Ba$_4$Mg (space group I4/mmm)
functional: GGA-PBEsol
bulk modulus B$_0$: 10 GPa

Ti$_3$GaO (space group Cmcm), spin-orbit: if heavy
functional: isotropic Eliashberg theory in r2SCAN
isotropic Eliashberg T$_c$ (r2SCAN, SOC-corrected where applicable): 2.6 K

RbAgPS$_3$(110) surface (space group C2/m)
functional: r²SCAN
surface energy σ: 0.14 J m⁻²

AgCd$_2$InS$_4$ (space group Cm)
functional: G0W0 with spin-orbit coupling
calculated energy band gap: 1.30 eV